Simulation summary

RPBE gives the Si-doped Σ11(332)[11̄0] symmetric tilt grain boundary in bcc Mo (solute coverage 1.07 atoms/nm²) (remark: the same calculation in r2SCAN missed its lab check) a segregation energy from its most stable site in bulk Mo (negative if bound) (most stable site) of -0.57 eV.